DFT results

formula	system	method	Ti···C separation in the bond undergoing cleavage [Å]	bond order (Mayer) of the Ti–C bond undergoing cleavage	Al···Cl separation in the bond undergoing cleavage [Å]	bond order (Mayer) of the Al–Cl bond undergoing cleavage	r(Ti–Cl) for the bond being formed [Å]	Mayer bond order between the bond-forming Ti and Cl atoms
transition state of the gas-phase ligand exchange Ti(N(CH3)2)3Cp + AlCl3 → Ti(N(CH3)2)3Cl + AlCpCl2	along the singlet reaction coordinate	ωB97X-D3(BJ)	2.50	0.51	2.21	0.86	2.99	0.29